formula; space group; case; theory; remark; smallest-magnitude principal value of the ¹³⁹La hyperfine tensor [MHz]; lanthanum-139 principal hyperfine constant A_2 (second largest in magnitude) [MHz]; ¹³⁹La A-tensor principal component (largest in magnitude) [MHz]
hexagonal La2O3; P-3m1; N_O-F_O complex, charge -1, spin 1/2, on the O site with 6 La at a mean 2.73 Å and the O site with 4 La at a mean 2.39 Å, about Cs symmetry, nucleus: La with 7 O at 2.36 to 2.90 Å, with the most spin, mean of 2 alike; DFT-HSE06; "hardly checked against measurements for such a metal; this charge is never the stable one; the defect's images may have set the spin's place; the orbital term is left out, and may be large; the isotropic part lacks core polarization"; -3.05; -5.60; 13.6